First-principles data

## Ba2HfSe4 in I4/mmm
SevenNet-l3i5 (machine-learned potential) results
formation energy from the elements: -1.76 eV per atom